{"formula": "GaN", "case": "(v_N + Li_Ga) complex, charge -1, atom: N with 3 Ga at 1.88 to 1.90 Å and 1 Li at 1.95 Å, 2.0 Å from the defect", "xc": "PBEsol ΔSCF on r²SCAN geometries", "remark": "such values missed their lab check", "core-level N 1s binding-energy shift (relative to the perfect crystal) [eV]": -1.31}
{"formula": "reaction H2* + Cl* → HCl* + H* on Ru/Si-terminated CsCl-type RuSi(110) precovered with 8.2 Cl per nm²", "case": "simulation cell of 0.97 nm² in the surface plane", "xc": "harmonic transition-state theory on optB88-vdW//rev-vdW-DF2", "remark": "the same calculation in rev-vdW-DF2 missed its lab check on clean surfaces' barriers; the layer rearranges into a higher form than its reference, and a lower one may exist; the surface itself rearranges; the layer has a lower arrangement that the search missed; the search may have missed a lower arrangement of the layer", "log10 of the forward rate constant in s⁻¹ (200 °C, per site at unit coverages)": 2.6, "log10 of the forward rate constant in s⁻¹ (300 °C, per site at unit coverages)": 4.3, "log10 of the forward rate constant in s⁻¹ (400 °C, per site at unit coverages)": 5.6}
{"formula": "the reaction MoOCl4* → MoCl4* + O* on Mo(321) precovered with 7.2 Cl per nm²", "case": "1.11 nm² cell", "xc": "rev-vdW-DF2", "remark": "this method missed its lab check on clean surfaces' barriers; the layer rearranges into a higher form than its reference, and a lower one may exist; an adsorbed state may be short-lived; it may split as it lands; further bonds break past the saddle", "reverse activation barrier from the separately adsorbed products [eV]": 1.46}
{"formula": "a W vacancy near the interface of amorphous Al2O3 on monolayer WSe2", "case": "3.2 Å into the monolayer WSe2 from interface 2, at a site bonded to 6 Se", "xc": "HSE06+D3(BJ)", "remark": "one site in one model; one charge is only metastable; this method missed its lab check", "vertical level above valence band of monolayer WSe2 (charge +1 to 0) [eV]": 0.21, "relaxation energy after the vertical transition (charge +1 to 0) [eV]": 0.33, "vertical level above valence band of monolayer WSe2 (charge 0 to +1) [eV]": -0.37, "relaxation energy after the vertical transition (charge 0 to +1) [eV]": 0.25, "mass-weighted displacement ΔQ between the charge states (+1/0) [amu^½ Å]": 7.4}
{"formula": "InN", "sg": "No. 186", "case": "wurtzite-type, stretched along [0001] with transverse and shear stresses relaxed to zero", "xc": "r²SCAN", "distance between the In-N neighbours that the load stretches most (at 12.5% tensile strain) [Å]": 2.338, "distance between the In-N neighbours that the load stretches most (at 15% tensile strain) [Å]": 2.412, "distance between the In-N neighbours that the load stretches most (at 16.3% tensile strain) [Å]": 2.467, "distance between the In-N neighbours that the load stretches most (at 16.9% tensile strain) [Å]": 2.491, "distance between the In-N neighbours that the load stretches most (at 17.5% tensile strain) [Å]": 2.518, "distance between the In-N neighbours that the load stretches most (at 18.1% tensile strain) [Å]": 2.547}
{"formula": "reaction of the SiCN model cluster Si(CH3)(NH2)2-NHSiH3 with two molecules of HF in water that breaks the Si–N bond", "case": "extra explicit H2O: 3, etchant: 1 mol/L, preassociated, mechanism: associative", "xc": "ωB97M-V/SMD//B3LYP-D4", "remark": "this method missed its lab check; the change with temperature is unreliable; probably overstates the barrier, as another protonated group would leave first; ωB97M-V's Si-N barriers are far below those from measured etch rates", "Gibbs energy barrier at 80 °C (largest rise from the reactants or any minimum reached first) [kJ/mol]": 43.0, "log10 of the Eyring rate per bond in s⁻¹ (80 °C, 1 mol/L of preassociated etchant)": 6.5}
{"formula": "Mn4 adsorbed on clean wurtzite ZnO(10-10)", "case": "putative global minimum, unreacted with the surface", "xc": "rev-vdW-DF2", "remark": "the same calculation in r2SCAN+rVV10 missed its lab check; the intact adatom is only metastable; rests on an intact structure that is metastable against reacting with the surface", "binding energy per atom against isolated adatoms (positive if bound) [eV]": 0.10, "energy to detach one atom as an isolated adatom [eV]": 0.39}
{"formula": "Si", "case": "Mg_i defect, charge +1, spin 1/2, about Td symmetry, nucleus: Si with 4 Si at 2.36 to 2.43 Å and 1 Mg at 2.78 Å, 2.78 Å from the atom with the most spin, mean of 6 alike", "xc": "HSE", "remark": "probably depends on the cell's size; sensitive to the k-mesh; rough, as it's sensitive to the k-mesh; the isotropic part lacks core polarization", "isotropic ²⁹Si hyperfine coupling a [MHz]": -14.8, "axial ²⁹Si hyperfine coupling b (A∥ = a + 2b) [MHz]": 0.26}
{"formula": "third intermediate in the aqueous cleavage of the Si-N bond of Si(NH2)F2-NHSiH3 (a cluster model of silicon nitride) by HF with H3PO4", "case": "3 further explicit waters, etchant at 1 mol/L, its parts already together, associative path; at this point: adduct", "xc": "B3LYP-D4/C-PCM", "Si-N distance (bond to the leaving group) [Å]": 1.926, "Si-O distance (new bond) [Å]": 1.755, "angle between the new bond and the bond to the leaving group [degrees]": 91}
{"formula": "α-quartz SiO2(0001), initially bare and closed by siloxane bridges, with 0.7 HCl per nm² added", "case": "recoil ejection of Cl from the surface, outward normal impulse on an outermost chlorine atom bound to 1 surface silicon atom, 1.44 nm² simulation cell at 0 K", "xc": "PBEsol on r²SCAN geometries", "remark": "not checked against measurements", "frozen-atom removal energy (to take neutral Cl far away with every atom frozen) [eV]": 5.26}
{"formula": "amorphous HfO2/monolayer WS2 stack", "case": "Hf atom (bonded to 7 O at 2.01 to 2.39 Å; 2.9 Å from the defect's centre; 2.5 Å into the amorphous HfO2 from the interface) at interstitial H (charge +1; 0.5 Å into the amorphous HfO2 from the interface) in a stack", "xc": "HSE06 on HSE06+D3(BJ) geometries", "remark": "one small model of the interface", "intrinsic-atomic-orbital (IAO) charge of Hf (ground state) [e]": 1.56}
{"formula": "BN", "sg": "No. 216", "case": "B_N defect, charge 0, spin 1, about Cs symmetry, nucleus: N with 4 B at 1.55 to 1.58 Å, 2.6 Å from the atom with the most spin, mean of 2 alike", "xc": "r²SCAN on HSE06 geometries", "remark": "the ground state is unsure", "quadrupole coupling eQVzz/h of ¹⁴N [MHz]": -0.25, "net spin on the atom (in its Voronoi cell) [electrons]": 0.047}
{"formula": "B-Ta2O5", "sg": "C2/c", "case": "As on O's site, on the 8f site with 2 Ta neighbours at a mean 1.92 Å, with the pure elements as reservoirs", "xc": "r²SCAN with HSE06 band edges", "remark": "an unsure finite-size correction; not checked against measurements", "formation energy with Fermi level in mid gap [eV]": 3.34, "most stable charge with Fermi level in mid gap [e]": 5}
{"formula": "AlN", "case": "Pd_Al defect, charge -1, spin 1, about Cs symmetry, nucleus: Al with 4 N at 1.89 to 1.91 Å, 4.94 Å from the atom with the most spin", "xc": "HSE", "remark": "the isotropic part lacks core polarization", "isotropic ²⁷Al hyperfine coupling a [MHz]": 5.17, "axial ²⁷Al hyperfine coupling b (A∥ = a + 2b) [MHz]": 0.67}
{"formula": "Ag substituting for Al at the Σ3 (111)[1-10] symmetric tilt grain boundary in CsCl-type NiAl", "case": "solute concentration per unit boundary area: 1.76 nm⁻²", "xc": "GGA-PBEsol", "remark": "not checked against measurements", "segregation energy from the same sort of site in bulk NiAl (negative if bound) (most stable site) [eV]": -0.33}
{"formula": "anatase TiO2 with 1 La for Ti and 1 Sb for Ti in 16 formula units", "case": "lowest arrangement found, stress-free, space group P1, the ideal anatase cell's axes a ≤ b", "xc": "r²SCAN+rVV10", "remark": "not checked against measurements; functionals give different space groups; the cell is polar, so this may be a frozen ferroelectric's response; includes local shifts around the defects", "ionic polarization from formal charges [μC/cm²]": 7.3}
{"formula": "hexagonal La2O3", "case": "C_O defect, M_tot = 1 μ_B at q = -1, M_tot = 0 μ_B at q = -2", "xc": "r²SCAN", "remark": "the host also self-traps holes; such values missed their lab check", "emission width at 0 K (hole capture at charge -2) [eV]": 0.40}
{"formula": "the third transition state in the aqueous cleavage of the Si-O bond of SiF3-OGa(OH)2(H2O) (a cluster model of a silicate of Ga) by HF", "case": "3 further explicit waters, etchant at 1 mol/L, associative path; at this point: Si-O forms", "xc": "B3LYP-D4/C-PCM", "Si-O distance (bond to the leaving group) [Å]": 1.730, "magnitude of the imaginary frequency [cm-1]": 77, "Si-O distance (forming bond) [Å]": 2.963, "angle between the forming bond and the bond to the leaving group [degrees]": 72}
{"formula": "stibnite (Sb2S3)", "case": "Ta_i defect, μ_i = μ_i(pure element) for every species", "xc": "r²SCAN+rVV10 with HSE06 band edges", "remark": "a lower state may be missing; an unsure finite-size correction; not checked against measurements", "formation energy with Fermi level in mid gap [eV]": -0.54, "most stable charge with Fermi level in mid gap [e]": 5}
{"formula": "AuAl2", "sg": "No. 225", "case": "freestanding [110]-oriented nanowire, 1.07 nm in diameter,, 21-atom Al14Au7 repeat unit", "xc": "r²SCAN", "remark": "this method missed its lab check on elements' work functions; partly reconstructed from the ideal cut", "work function [eV]": 4.25}
{"formula": "Pd(111)/Al0.67Sc0.33N(0001)/Pt(111) capacitor, listed top to bottom, with wurtzite Al0.67Sc0.33N, short-circuited", "case": "8 cation planes thick, ordered alloy with zigzag chains of the rarer cation, fcc Pt and fcc Pd strained to fit the film, abrupt single-domain model, polarized toward the top interface", "xc": "PBEsol with a finer k-mesh on r²SCAN+rVV10 geometries", "remark": "the same calculation in HSE06 missed its lab check", "electron barrier (interface that the polarization points away from) [eV]": 1.50, "electron barrier (interface that the polarization points toward) [eV]": 1.50, "hole barrier (interface that the polarization points away from) [eV]": 1.28, "hole barrier (interface that the polarization points toward) [eV]": 1.29}
{"formula": "TiB2", "sg": "No. 191", "case": "K diffusion via vacancies, Ti-site substitutional–vacancy pair, vacancy also on the Ti site", "xc": "r²SCAN", "remark": "this method missed its lab check; may not be converged with the cell's size", "activation energy of diffusion at a fixed vacancy concentration [eV]": 5.37}
{"formula": "amorphous In-Ga-Zn oxide (In:Ga:Zn = 3:2:1)", "case": "O atom (bonded to 2 In and 1 Ga at 1.82 to 2.10 Å), defect-free, quenched sample 8", "xc": "HSE06 on r²SCAN geometries", "remark": "such values missed their lab check; a learned potential made the glass", "quadrupole coupling C_Q of ¹⁷O [MHz]": 4.35}
{"formula": "clean InP(110)", "case": "F atom (bonded to In of the surface; one of 2 alike) of reacted SF6 (split into F3S (with no bond to the surface), 2 × F (on In) and F (on P)), adsorbed at an areal density of 0.68/nm²", "xc": "PBEsol ΔSCF on r²SCAN+rVV10 geometries", "remark": "not checked against measurements; other products may be lower", "core-level F 1s binding-energy shift (relative to F bonded to S in gaseous SF6) [eV]": -5.84}
{"formula": "4H-SiC(000-1), with one H on each top C atom", "case": "etch step (*Si)3CH + NF2(g) → (*Si)3C• + NHF2(g) (NF2• taking H), 0.98 nm² cell", "xc": "HSE06-D3(BJ)//r²SCAN+rVV10 with a CCSD(T) cluster correction", "remark": "not checked against measurements; on the hexagonally stacked one of this polytype's two terraces", "reaction energy (from the separated reactants to the separated products) [eV]": 1.10}
{"formula": "bixbyite Y2O3", "case": "(Si_Y + N_O) complex, charge -2, on the Y site with 6 O at 2.25 to 2.33 Å, atom: Y with 5 O at 2.24 to 2.38 Å, 1 N at 2.40 Å and 1 Si at 2.89 Å, 2.4 Å from the defect", "xc": "r²SCAN ΔSCF", "remark": "such values missed their lab check, which had only other elements", "core-level Y 3d binding-energy shift (relative to the same site in the perfect crystal) [eV]": -1.09, "core-level Y 3d binding-energy shift (relative to the mean over Y's sites in the perfect crystal) [eV]": -1.11, "initial-state part of the Y 3d shift (relative to the same site in the perfect crystal) [eV]": -0.71, "final-state (screening) part of the Y 3d shift (relative to the same site in the perfect crystal) [eV]": -0.38}
{"formula": "GaSb (F-43m) with N on 3.12% of the Sb sites (5.5×10²⁰ cm⁻³)", "case": "periodic array of neutral dopants, at the undoped r2SCAN+rVV10 lattice, no spin-orbit coupling", "xc": "r²SCAN", "remark": "not checked against measurements; the doped cell is a semimetal; the conduction band edge is ill-defined", "shift on doping of the lowest level into which the conduction band edge splits [eV]": -0.847, "spectral weight of the lowest level into which the conduction band edge splits [%]": 39, "shift on doping of the second-lowest level into which the conduction band edge splits [eV]": 0.160, "spectral weight of the second-lowest level into which the conduction band edge splits [%]": 45}
{"formula": "the aqueous equilibrium [Ru(C10H12N2O8)(H2O)]⁻ ⇌ [Ru(C10H12N2O8)(OH)]²⁻ + H⁺", "case": "ligand, in any protonation state: ethylenediaminetetraacetate", "xc": "ωB97M-V/SMD//B3LYP-D4 with 12 explicit outer waters", "remark": "this method missed its lab check; the method's mean absolute error on like measurements is 1.6 log units; a structure keeps a stray imaginary mode", "pKa at 25 °C": 6.1, "standard Gibbs energy of reaction at 25 °C [kJ/mol]": 34.8}
{"formula": "the transition state of the gas-phase oxygen transfer IrCl(CO)2 + N2O → IrOCl(CO)2 + N2", "case": "singlet path", "xc": "ωB97X-D3(BJ)", "magnitude of the imaginary frequency [cm-1]": 674, "total Hirshfeld charge on the first reactant's atoms [e]": -0.04}
{"formula": "MoN", "sg": "No. 62", "case": "Mg diffusion via vacancies, on the Mo site, paired with a V_Mo, axes b < c < a", "xc": "r²SCAN", "remark": "not checked against measurements; the perfect host can distort, which makes this less sure; a structure wasn't relaxed in its final electronic state; activation energies built on it missed their lab check", "migration barrier (along [010]) [eV]": 2.88, "upper bound on the migration barrier (within the (100) plane) [eV]": 2.92, "upper bound on the migration barrier (in all three dimensions) [eV]": 3.48, "top of the highest hop in which the guest moves (above the lowest guest-vacancy pair) [eV]": 1.59}
{"formula": "NbAl3", "sg": "No. 139", "case": "Sn diffusion via vacancies, Al-site substitutional–vacancy pair, vacancy also on the Al site", "xc": "PBEsol on r²SCAN geometries", "remark": "not checked against measurements", "solute-vacancy binding energy (positive if they attract) [eV]": 0.41}
{"formula": "Ge", "case": "(v_Ge + v_Ge) complex, ground-state configuration in each charge state", "xc": "HSE", "remark": "the spin is unsure", "change in formation energy at a hydrostatic volume change of -1.5% (charge -2, Fermi level at the valence band top) [meV]": -216, "change in formation energy at a hydrostatic volume change of +1.5% (charge -2, Fermi level at the valence band top) [meV]": 175, "change in formation energy at -2% biaxial strain in the (001) plane in the most favourable orientation (charge -2, Fermi level at the valence band top) [meV]": -681, "change in formation energy at +2% biaxial strain in the (001) plane in the most favourable orientation (charge -2, Fermi level at the valence band top) [meV]": -148, "change in formation energy at -1% strain under uniaxial stress along [110] in the most favourable orientation (charge -2, Fermi level at the valence band top) [meV]": -264, "change in formation energy at +1% strain under uniaxial stress along [110] in the most favourable orientation (charge -2, Fermi level at the valence band top) [meV]": -42}